[r2SCAN] V9Mn12InGa2 (I4/mmm): largest atomic moment = 3.05 μB, magnetisation = 0.42 T, size of the spin polarisation at Fermi level = 85 %
[r2SCAN+rVV10] Nb1 S5 Y2 (C2/c): largest atomic moment = 0.49 μB, magnetisation = 0.00 T, lead of parallel spins over the best other order = -6 meV per magnetic atom
[r2SCAN] Cu1 Ga1 Ti6 (I4/mmm): largest atomic moment = 0.84 μB, magnetisation = 0.00 T, size of the spin polarisation at Fermi level = 0.00 %, lead of parallel spins over the best other order = -28 meV per magnetic atom
[r2SCAN] Ag1 Co2 Cu2 La1 (Cmmm): largest atomic moment = 1.69 μB, magnetisation = 0.00 T, size of the spin polarisation at Fermi level = 0.00 %, lead of parallel spins over the best other order = -35.7 meV per magnetic atom
[r2SCAN+rVV10] Co1 La1 S5 Th1 (Cc) (remark: the magnetic order is undecided): largest atomic moment = 1.82 μB, magnetisation = 0.00 T, lead of parallel spins over the best other order = -0.6 meV per magnetic atom
[r2SCAN+U] Li5Mn2O8 (Pm): largest atomic moment = 1.34 μB, magnetisation = 0.21 T, size of the spin polarisation at Fermi level = 100 %, lead of parallel spins over the best other order = 8.6 meV per magnetic atom
[r2SCAN] In1 La1 N5 Sc3 (P1) (remark: the magnetic order is undecided): largest atomic moment = 0.09 μB, magnetisation = 0.01 T, size of the spin polarisation at Fermi level = 4 %
[r2SCAN] Ba3 Ge2 (R-3) (remark: the magnetic order is undecided): largest atomic moment = 0.02 μB, magnetisation = 0.02 T, size of the spin polarisation at Fermi level = 1 %
[r2SCAN] As2 Mn1 O6 (P-31m): largest atomic moment = 4.30 μB, magnetisation = 0.00 T, lead of parallel spins over the best other order = -8 meV per magnetic atom
[r2SCAN] Au2 Ir1 O5 Pt2 (C2/m): largest atomic moment = 0.39 μB, magnetisation = 0.01 T, size of the spin polarisation at Fermi level = 5 %, lead of parallel spins over the best other order = -19 meV per magnetic atom
[r2SCAN] Cr1 O4 Ru8 Ti3 Zr12 (R-3m): largest atomic moment = 2.66 μB, magnetisation = 0.00 T, size of the spin polarisation at Fermi level = 0.00 %, lead of parallel spins over the best other order = -6 meV per magnetic atom
[r2SCAN+U] B1 Ge1 Mn1 O5 (P21/c): largest atomic moment = 3.34 μB, magnetisation = 0.63 T, lead of parallel spins over the best other order = 2 meV per magnetic atom
[r2SCAN+U] MnVSiO4 (Pnma): largest atomic moment = 4.25 μB, magnetisation = 0.29 T, lead of parallel spins over the best other order = -39 meV per magnetic atom
[r2SCAN] MgZnNiPtS4 (P42nm): largest atomic moment = 1.33 μB, magnetisation = 0.00 T, lead of parallel spins over the best other order = -28 meV per magnetic atom
[r2SCAN] Ca1 Mn1 N3 Nb1 (Cc): largest atomic moment = 3.74 μB, magnetisation = 0.00 T, lead of parallel spins over the best other order = -104 meV per magnetic atom
[r2SCAN] O6 Ru2 W1 (P21/c) (remark: the magnetic order is undecided): largest atomic moment = 0.65 μB, magnetisation = 0.00 T, size of the spin polarisation at Fermi level = 0.00 %, lead of parallel spins over the best other order = -1 meV per magnetic atom
[r2SCAN] CaTiVCoCu (P3m1) (remark: the magnetic order is undecided): largest atomic moment = 1.38 μB, magnetisation = 0.08 T, size of the spin polarisation at Fermi level = 24 %
[r2SCAN] Mn9 Nb4 Sn5 Ta1 Zr1 (I-4): largest atomic moment = 3.56 μB, magnetisation = 0.85 T, size of the spin polarisation at Fermi level = 4 %, lead of parallel spins over the best other order = 64 meV per magnetic atom
[r2SCAN] Cr6 Mg1 Sn1 (I4/mmm): largest atomic moment = 3.44 μB, magnetisation = 0.03 T, size of the spin polarisation at Fermi level = 0.00 %
[r2SCAN+U] Fe1 O5 Sc1 Zn2 (Pmc21): largest atomic moment = 3.80 μB, magnetisation = 0.00 T, lead of parallel spins over the best other order = -135 meV per magnetic atom
[r2SCAN] CoGaGe2 (R-3m) (remark: the magnetic order is undecided): largest atomic moment = 0.55 μB, magnetisation = 0.00 T, size of the spin polarisation at Fermi level = 0.00 %, lead of parallel spins over the best other order = -3 meV per magnetic atom
[r2SCAN] N4 Nb1 Ni1 Ti2 (Cm): largest atomic moment = 0.87 μB, magnetisation = 0.13 T, size of the spin polarisation at Fermi level = 37 %, lead of parallel spins over the best other order = 120.8 meV per magnetic atom
[r2SCAN] Fe6 O12 W1 (R-3): largest atomic moment = 3.63 μB, magnetisation = 0.00 T, lead of parallel spins over the best other order = -280 meV per magnetic atom
[r2SCAN] Cr1 Ge1 Nb1 (P4/nmm): largest atomic moment = 2.81 μB, magnetisation = 0.00 T, size of the spin polarisation at Fermi level = 0.00 %, lead of parallel spins over the best other order = -402 meV per magnetic atom
[r2SCAN+U+rVV10] O2 Sn1 Ti1 (R-3m) (remark: the magnetic order is undecided): largest atomic moment = 0.65 μB, magnetisation = 0.00 T, size of the spin polarisation at Fermi level = 0.00 %, lead of parallel spins over the best other order = -2 meV per magnetic atom
[r2SCAN] Ba7 Cu3 Nb4 O21 (R3) (remark: the magnetic order is undecided): largest atomic moment = 0.80 μB, magnetisation = 0.02 T, lead of parallel spins over the best other order = -106 meV per magnetic atom
[r2SCAN] Mn2CuAl (C2/m): largest atomic moment = 3.51 μB, magnetisation = 0.00 T, size of the spin polarisation at Fermi level = 0.00 %, lead of parallel spins over the best other order = -24 meV per magnetic atom
[r2SCAN+U] Ni2WO6 (P-3): largest atomic moment = 1.71 μB, magnetisation = 0.11 T, lead of parallel spins over the best other order = -9 meV per magnetic atom
[r2SCAN] F6 Rb1 Ru2 (R-3m): largest atomic moment = 0.35 μB, magnetisation = 0.08 T, size of the spin polarisation at Fermi level = 100 %, lead of parallel spins over the best other order = 5 meV per magnetic atom
[r2SCAN] HfTi6Mn8Al (Pm-3m): largest atomic moment = 2.85 μB, magnetisation = 0.61 T, size of the spin polarisation at Fermi level = 56 %
[HSE06] GeIrO4 (P21/c): largest atomic moment = 0.42 μB, magnetisation = 0.00 T, lead of parallel spins over the best other order = -13 meV per magnetic atom
[r2SCAN+rVV10] Mn3ZrS5 (Cm): largest atomic moment = 4.25 μB, magnetisation = 0.00 T, lead of parallel spins over the best other order = -176 meV per magnetic atom